Calculations on GeSe6Sn2 in C2/m with rev-vdW-DF2 yield an electronic DOS in a window of about ±0.2 eV centered on the Fermi energy of 0.178 states/eV per atom.

With optB88-vdW, we obtain for Ti2TaRu3 in Cmmm an electronic DOS in a window of about ±0.2 eV centered on the Fermi energy of 0.702 states/eV per atom.

With HSE06, we obtain for the Heusler Cu2InMn(110) surface (6.5 Å thick) (remark: doubtful) an electronic DOS in a window of about ±0.2 eV centered on the Fermi energy of 0.367 states/eV per atom.

With HSE06, we obtain for Ca4Se5Y in I4/mmm an electronic DOS in a window of about ±0.2 eV centered on the Fermi energy of 0.145 states/eV per atom.

With PBEsol, we obtain for the L12 Pt3Sn(111) surface (9.3 Å thick) an electronic DOS in a window of about ±0.2 eV centered on the Fermi energy of 0.824 states/eV per atom.

With r²SCAN, we obtain for a (010) film of Sc6Zn5Sn (about 7 Å thick ({110} on the underlying cubic axes), with Lu for the outermost Sc) an electronic DOS in a window of about ±0.2 eV centered on the Fermi energy of 0.694 states/eV per atom.

Calculations on the AgPdZr(110) surface in I4mm (4.9 Å thick) with r²SCAN+SOC yield an electronic DOS in a window of about ±0.2 eV centered on the Fermi energy of 0.773 states/eV per atom.

With LDA (VWN), we obtain for Nb3Te2 in I4/mmm an electronic DOS in a window of about ±0.2 eV centered on the Fermi energy of 0.507 states/eV per atom.

Calculations on the (100) surface of SrRhZn in P4/nmm (6.7 Å film) with PBEsol yield an electronic DOS in a window of about ±0.2 eV centered on the Fermi energy of 0.407 states/eV per atom.

Calculations on the (101) surface of HfTa5Mo4 in P4/mmm (6.3 Å film) with PBEsol yield an electronic DOS in a window of about ±0.2 eV centered on the Fermi energy of 1.175 states/eV per atom.

With MS-PBEl, we obtain for the AlPt2Y(11-20) surface in R-3m (8.7 Å thick) an electronic DOS in a window of about ±0.2 eV centered on the Fermi energy of 0.543 states/eV per atom.

Calculations on the (100) surface of SrMgPd2Ga in I-4m2 (6.3 Å film) with LDA yield an electronic DOS in a window of about ±0.2 eV centered on the Fermi energy of 0.500 states/eV per atom.